Calculated properties

Q: What does r²SCAN+D3(BJ) give for Hf<sub>3</sub>S<sub>2</sub>Se<sub>4</sub>Te<sub>2</sub>Zr (Cm) (remark: doubtful: the gap is so narrow that the bands may be crossed or inverted)?
A: The calculated bandgap is 0.11 eV.

Q: What does DFT (LDA) give for AsITe (P3m1)?
A: The calculated bandgap is 0.97 eV.